Calculated properties

Task: estimate the PBEsol result for SrTeH$_2$F$_4$ in P$\bar{1}$, No. 2.
Answer: density 2.799 g/cm³, mean distance to the nearest neighbour 2.088 Å, lattice constant a 6.251 Å, lattice constant b 6.254 Å, lattice constant c 6.257 Å and mean distance from H to its nearest neighbour 2.005 Å

Task: estimate the HSE06 result for HfAgScSe$_4$ in Imma, No. 74.
Answer: density 6.108 g/cm³, mean distance to the nearest neighbour 2.633 Å, lattice constant a 7.868 Å, lattice constant b 7.966 Å, lattice constant c 11.23 Å and mean distance from Ag to its 4 nearest neighbours 2.618 Å

Q: What does r2SCAN give for MoW3Cr2Pd2N2 in Fmmm?
A: The density is 12.80 g/cm³, the mean distance to the nearest neighbour is 2.152 Å, the lattice constant a is 7.751 Å, the lattice constant b is 8.142 Å, the lattice constant c is 8.159 Å and the mean distance from Mo to its 2 nearest neighbours is 2.039 Å.

Q: What does r2SCAN give for Hg2Al7InSb8Te2 in Pm?
A: The density is 5.164 g/cm³, the mean distance to the nearest neighbour is 2.680 Å, the lattice constant a is 7.676 Å, the lattice constant b is 4.446 Å, the lattice constant c is 18.40 Å and the β of the conventional cell is 97.91 °.

Task: estimate the r2SCAN result for Ga$_2$AlIn$_2$P$_3$S$_3$ in Pmm2, No. 25.
Answer: density 3.803 g/cm³, mean distance to the nearest neighbour 2.349 Å, lattice constant a 3.902 Å, lattice constant b 11.93 Å, lattice constant c 5.489 Å and mean distance from Ga to its 4 nearest neighbours 2.353 Å

Task: estimate the r2SCAN result for VFe2PdPt5 in Fmm2 (remark: doubtful).
Answer: density 15.95 g/cm³, mean distance to the nearest neighbour 2.636 Å, lattice constant a 3.881 Å, lattice constant b 11.69 Å, lattice constant c 11.43 Å and mean distance from Pd to its 12 nearest neighbours 2.756 Å

Q: What does r2SCAN give for Mo$_3$Ta$_3$C$_4$N$_2$ in P2, No. 3?
A: The density is 11.73 g/cm³, the mean distance to the nearest neighbour is 2.201 Å, the lattice constant a is 4.099 Å, the lattice constant b is 5.095 Å, the lattice constant c is 6.411 Å and the β of the conventional cell is 106.6 °.

Q: What does r2SCAN give for Zn$_6$AgCu$_5$Sr$_6$ in P$\bar{6}$, No. 174?
A: The density is 5.460 g/cm³, the mean distance to the nearest neighbour is 2.857 Å, the lattice constant a is 7.618 Å, the lattice constant c is 8.130 Å, the mean distance from Ag to its 9 nearest neighbours is 3.106 Å and the mean distance from Cu to its 9 nearest neighbours is 2.954 Å.